Crystal, Symmetry, Case, Theory, Remark, Result
Hf0.5Zr0.5O2 (polar orthorhombic Pca2₁) doped with Ca on 6.25% of the cation sublattice and charge-balanced by vacancies on 3.12% of O sites, -, "film orientation (001), biaxial strain 0%, one Hf15Zr15Ca2O62 SQS, switching path: uniform, via tetragonal", r²SCAN+rVV10, -, mean travel of the anions relative to the cations 0.462 Å; effective charge of an anion over its travel -1.97 e
Ir(cyclo[C(CHCH3)CHCHCHCH])* ⟶ Ir* + cyclo[C(CHCH3)CHCHCHCH]* over iridium(111) with a preadsorbed N density of 3.9 nm⁻², -, 1.03 nm² surface supercell, optB88-vdW//rev-vdW-DF2, this method puts whole depositions too far uphill, reaction energy (each species adsorbed separately) 0.38 eV
interstitial H defect in the near-interface region of an amorphous HfO2/monolayer WS2 stack, -, "d = 6.0 Å from interface 1 into a-HfO2, bonding: 1 O (q = +1), 2 Hf (q = -1)", HSE06+D3(BJ), one site in one model; not converged with the cell's size; its depth differs with its charge; this method missed its lab check, effective correlation energy U (charge 0) -3.76 eV
shorted metal-ferroelectric-metal structure of Pca2_1 Hf0.5Zr0.5O2(001) with Ta-terminated TaN(111) as top and bottom electrodes, -, "8 cation planes thick, ordered alloy, rock-salt TaN strained to fit the film, abrupt single-domain model, polarization counted from cubic fluorite, with 1/2 O added and 1/2 H added for each outermost cation at its top interface, polarized away from the top interface", PBEsol on r²SCAN+rVV10 geometries, the same calculation in HSE06 missed its lab check; an electrode reconstructed; a band edge may be pinned at the Fermi level, electron barrier (interface that the polarization points away from) 0.20 eV; electron barrier (interface that the polarization points toward) 1.53 eV; hole barrier (interface that the polarization points away from) 3.87 eV; hole barrier (interface that the polarization points toward) 2.54 eV
w-AlN, -, "Au_Al, total spin moment of 2 μB in the +2 charge state and 3 μB in the +1 charge state", r²SCAN, "one charge would lose its carrier to a band; such barriers missed their lab check, and real ones can be far lower", classical capture barrier from the configuration-coordinate curves (hole capture at charge +1) 0.33 eV
periclase (MgO), -, "B_Mg–F_O pair, charge +1, spin 1/2, about Cs symmetry, nucleus: O with 5 Mg at 1.97 to 2.06 Å, 2.77 Å from the atom with the most spin, mean of 2 alike", HSE06, -, net p spin on the atom (in its PAW sphere) 0.022 electrons
nitrogen loss from adsorbed HfNCl (HfNCl* → HfCl* + N*) on the Hf/N-terminated HfN(100) slab, -, -, rev-vdW-DF2, this method puts whole depositions too far uphill, reaction energy (each species adsorbed separately) 2.89 eV
protolysis reaction GaF3(g) + CH3C(O)OH(g) → Ga(CH3C(O)O)F2(g) + HF(g), -, -, ωB97X-D3(BJ), -, reaction entropy at 298 K and 1 bar -29.7 J/(mol K); zero-point contribution to the reaction enthalpy -6.3 kJ/mol
perovskite SrZrO3 with 1 Zn for Zr and 2 Nb for Zr in 8 formula units, -, "lowest arrangement found, stress-free, space group P-1, pseudocubic axes a ≤ b ≤ c", LDA, the same calculation in r2SCAN+rVV10 missed its lab check, soft-mode frequency along a 159 cm-1; soft-mode frequency along b 171 cm-1; soft-mode frequency along c 92 cm-1; soft-mode share of the ionic permittivity along a 0.10; soft-mode share of the ionic permittivity along b 0.11; soft-mode share of the ionic permittivity along c 0.12
substitutional Ga on the As site near the interface of HfO2 on GaAs(110), -, "distance into GaAs from interface 1 of 1.1 Å, interface 1 being the upper (110) face of GaAs against HfO2, neighbours 3 Ga + 1 Hf", HISS, one site in one model; not converged with the cell's size; the same calculation in HSE06 missed its lab check, transition level above valence band of GaAs (0/-1) 1.19 eV; transition level above valence band of GaAs (-1/-2) 1.31 eV
GaAs (110) face with all top gallium sites singly occupied by OH and all top arsenic sites singly occupied by hydrogen, -, "surface O atom (bonded to H and Ga, and to Zn of the adsorbate; level with the adsorbate-free surface's top heavy atom) beside the adsorbed product of the step O-H* + ZnEt2 → O-ZnEt* + C2H6, θ = 0.74 nm⁻²", r²SCAN on r²SCAN+rVV10 geometries, "the surface is metastable, as it has a lower form; the product may have lower forms", "Bader charge of O (ground state) -1.29 e; Bader charge of O (with the core hole, counting its charge) -0.81 e"
"hydroxylated wurtzite ZnO(10-10), with 3.0 terminal OH, 3.0 bridging OH and 3.0 H2O per nm²", -, "reaction O-H* + AlMe2(OiPr) → O-AlMe(OiPr)* + CH4 (first ligand exchange), 1.34 nm² cell", transition-state theory on RPBE//r²SCAN+rVV10, r2SCAN+rVV10 missed its lab check on barriers, "log10 of the rate constant of crossing the barrier in s⁻¹ (from the adsorbed state, 100 °C) 0.9; log10 of the rate constant of crossing the barrier in s⁻¹ (from the adsorbed state, 200 °C) 3.4; log10 of the rate constant of crossing the barrier in s⁻¹ (from the adsorbed state, 300 °C) 5.0; log10 of the rate constant of crossing the barrier in s⁻¹ (from the adsorbed state, 400 °C) 6.2"
alpha-Al2O3, "R-3c, No. 167", "C_O–Y_Al pair, charge -1, spin 1/2, about C1 symmetry, nucleus: Al with 5 O at 1.88 to 2.07 Å and 1 C at 1.89 Å, 1.89 Å from the atom with the most spin", DD-PBE0 on HSE06 geometries, -, quadrupole coupling eQVzz/h of ²⁷Al -17.0 MHz; net spin on the atom (in its Voronoi cell) 0.009 electrons
amorphous In-Ga oxide (In:Ga = 1:5), -, "Ga atom (bonded to 4 O; 2.33 Å from the defect) at an O vacancy with two H 4.0 and 5.8 Å away (charge +2; as one H on metal and a hydroxyl; the missing O was bonded to 3 Ga; the metals nearest to the vacant site are Ga at 2.1 Å, Ga at 2.2 Å, Ga at 2.6 Å, Ga at 2.8 Å and Ga at 3.0 Å)", LAK on r²SCAN geometries, such values missed their lab check; a learned potential made the glass; includes a lasting rearrangement of the glass, quadrupole coupling C_Q of ⁷¹Ga 27.0 MHz
bare amorphous InGaZnO4, -, "etch step *In + *OH + HF(g) → *In-F + H2O(g) (HF turning OH into H2O, with its F going to In; once the site has reacted with 1 HF), 1.16 nm² cell", rev-vdW-DF2//r²SCAN+rVV10, not checked against measurements; a higher saddle may lie on the way; one patch of a glass that a learned potential made, "overall barrier (largest rise from any state to a later one, desorption included) 0.39 eV"
cubic Ni3Al, "Pm-3m, No. 221", "anti-site disordering, Bragg–Williams order parameter 0.90, with 1 for perfect order and 0 for complete disorder, initialized ferromagnetically", LDA on PBEsol geometries, "any ferromagnetism of this host is weak, and may not be real", mean size of an atom's magnetic moment 0.11 μB; largest size of an atom's magnetic moment 0.61 μB